DFT results

With r2SCAN, we obtain for monoclinic Ba2SrAg3O6 (No. 12) a density of 6.714 g/cm³, a mean distance to the nearest neighbour of 2.275 Å, a lattice constant a of 9.361 Å, a lattice constant b of 6.009 Å, a lattice constant c of 6.969 Å and a β of the conventional cell of 99.44 °.
Calculations on orthorhombic ZrRu (No. 63) with r2SCAN yield a density of 9.063 g/cm³, a mean distance to the nearest neighbour of 2.684 Å, a lattice constant a of 3.239 Å, a lattice constant b of 19.23 Å, a lattice constant c of 4.525 Å and a mean distance from Ru to its 11 nearest neighbours of 2.918 Å.
With r2SCAN, we obtain for trigonal ordered Zr0.25Ti1.75O (No. 156) a density of 5.351 g/cm³, a mean distance to the nearest neighbour of 2.150 Å, a lattice constant a of 5.999 Å, a lattice constant c of 4.881 Å, a mean distance from Ti to its 3 nearest neighbours of 2.159 Å and a mean distance from Zr to its 3 nearest neighbours of 2.247 Å.
Calculations on ScHfZr2Ti4 (Amm2) with r2SCAN yield a density of 6.119 g/cm³, a mean distance to the nearest neighbour of 2.980 Å, a lattice constant a of 4.836 Å, a lattice constant b of 6.247 Å, a lattice constant c of 10.73 Å and a mean distance from Zr to its 12 nearest neighbours of 3.072 Å.
With r2SCAN, we obtain for Ag3Sb (P63/mmc) a density of 9.526 g/cm³ and a mean distance from Sb to its 12 nearest neighbours of 3.034 Å. In experiments on Ag3Sb (dyscrasite, Pmm2), the density is 9.75 g/cm³ (calculated from X-ray cell).
With PBEsol, we obtain for monoclinic Cu3AgBi2O6 (No. 14) a density of 8.283 g/cm³, a mean distance to the nearest neighbour of 1.993 Å, a lattice constant a of 5.838 Å, a lattice constant b of 6.101 Å, a lattice constant c of 10.81 Å and a β of the conventional cell of 122.2 °.
Calculations on monoclinic Sn4Ge6SiC (No. 8) with r2SCAN yield a density of 5.482 g/cm³, a mean distance to the nearest neighbour of 2.313 Å, a lattice constant a of 7.073 Å, a lattice constant b of 12.24 Å, a lattice constant c of 7.068 Å and a β of the conventional cell of 109.7 °.
With r2SCAN, we obtain for orthorhombic Ba3HfZrO7 (No. 63) a density of 6.907 g/cm³, a mean distance to the nearest neighbour of 2.251 Å, a lattice constant a of 5.915 Å, a lattice constant b of 21.82 Å, a lattice constant c of 5.915 Å and a mean distance from Hf to its 6 nearest neighbours of 2.082 Å.